* cubic Dy₆Zn₂₃ in Fm3̄m: r²SCAN lightness (L*) 81, a* coordinate in CIELAB color space 0.00, CIELAB b* 1, CIELAB chroma C* 1
* orthorhombic BaPtZn₃ in Imma: r²SCAN atomic volume 22.5 Å^3/atom
* CaMg2In2 in I4/mmm: r²SCAN Ca-3d N(E_F) per eV per Ca atom 0.38, In-5s N(E_F) per eV per In atom 0.025, In-5p N(E_F) per eV per In atom 0.72
* orthorhombic LaMg₂Rh in Cmcm: r²SCAN ΔH_f -0.48 eV/atom